Calculations on intermetallic CaMg15 (space group P-6m2) with r2SCAN yield a ΔH_f of 0.01 eV atom⁻¹.

Calculations on Cu3TiO4 (copper titanium oxide) (space group P2_1/c) with r2SCAN+U yield a ΔH_f of -1.59 eV atom⁻¹.

Calculations on GaSnO2 (gallium tin oxide) (space group R-3m) with r2SCAN yield a ΔH_f of -1.52 eV atom⁻¹.

With r2SCAN, we obtain for NbPd5Zn4 (space group P4/mmm) a ΔH_f of -0.54 eV atom⁻¹.